| crystal | system | theory | remark | result |
|---|---|---|---|---|
| amorphous HfO2 with 6.7 OH/nm² | (cyclopentadienyl)trimethoxohafnium adsorbed, 1.19 nm² of surface per supercell | transition-state theory on HSE06-D3(BJ)//r²SCAN+rVV10 | not checked against measurements; one patch of a glass that a learned potential made | kB T² d ln k_des/dT for molecular desorption at 250 °C 2.66 eV; lg(k_des/s⁻¹), molecular desorption, T = 150 °C -6.9; lg(k_des/s⁻¹), molecular desorption, T = 250 °C -0.8; lg(k_des/s⁻¹), molecular desorption, T = 350 °C 3.3; lg(k_des/s⁻¹), molecular desorption, T = 450 °C 6.2 |
| amorphous SiO2 with 4.1 OH/nm² | (cyclopentadienyl)trimethoxohafnium adsorbed on a full inhibitor layer of acetic acid (bound by AcOH + OH* → C2H3O2* + H2O; 3.4 per nm²), less one molecule per cell,, 1.45 nm² of surface per supercell | transition-state theory on HSE06-D3(BJ)//r²SCAN+rVV10 | not checked against measurements; one patch of a glass that a learned potential made; the slab has a lower form; with estimated vibrations | kB T² d ln k_des/dT for molecular desorption at 250 °C 0.99 eV; lg(k_des/s⁻¹), molecular desorption, T = 150 °C 10.1; lg(k_des/s⁻¹), molecular desorption, T = 250 °C 12.3 |
| amorphous Al2O3 with 7.2 OH/nm² | Hf(NO3)4 adsorbed, 1.11 nm² of surface per supercell | transition-state theory on optB88-vdW//r²SCAN+rVV10 | not checked against measurements; includes a surface proton's move; one patch of a glass that a learned potential made; the slab has a lower form | kB T² d ln k_des/dT for molecular desorption at 250 °C 2.17 eV; lg(k_des/s⁻¹), molecular desorption, T = 150 °C -5.9; lg(k_des/s⁻¹), molecular desorption, T = 250 °C -1.0; lg(k_des/s⁻¹), molecular desorption, T = 350 °C 2.4; lg(k_des/s⁻¹), molecular desorption, T = 450 °C 4.8 |
| amorphous Si3N4 with 4.3 NH2 and 4.3 NH per nm² | imidazole adsorbed, 1.16 nm² cell | transition-state theory on optB88-vdW//r²SCAN+rVV10 | not checked against measurements; one patch of a glass that a learned potential made; the slab has a lower form | kB T² d ln k_des/dT for molecular desorption at 250 °C 0.88 eV; lg(k_des/s⁻¹), molecular desorption, T = 150 °C 6.6; lg(k_des/s⁻¹), molecular desorption, T = 250 °C 8.7; lg(k_des/s⁻¹), molecular desorption, T = 350 °C 10.0; lg(k_des/s⁻¹), molecular desorption, T = 450 °C 11.0 |
| bare W(110) | dichlorobis(cyclopentadienyl)hafnium adsorbed on a full inhibitor layer of butanethiol (bound by BuSH → C4H9* + S* + ½ H2; 2.7 per nm²), 1.48 nm² cell | transition-state theory on r²SCAN+rVV10 | not checked against measurements; with estimated vibrations | kB T² d ln k_des/dT for molecular desorption at 250 °C 0.79 eV; log10 of the desorption prefactor of the molecularly adsorbed species in s⁻¹ at 250 °C 17.6; lg(k_des/s⁻¹), molecular desorption, T = 150 °C 8.2; lg(k_des/s⁻¹), molecular desorption, T = 250 °C 10.1; lg(k_des/s⁻¹), molecular desorption, T = 350 °C 11.3 |
| bare Ru(0001) slab | (ethylcyclopentadienyl)(pyrrolyl)ruthenium adsorbed on a full inhibitor layer of bis(dimethylamino)dimethylsilane (bound by SiMe2(NMe2)2 → SiC6H17N2* + ½ H2; 1.9 per nm²), 1.57 nm² of surface per supercell | transition-state theory on rev-vdW-DF2//r²SCAN+rVV10 | not checked against measurements; it binds more strongly between the inhibitors; rates may be too high at low temperature; with estimated vibrations | kB T² d ln k_des/dT for molecular desorption at 250 °C 0.53 eV; lg(k_des/s⁻¹), molecular desorption, T = 150 °C 11.7; lg(k_des/s⁻¹), molecular desorption, T = 250 °C 12.9 |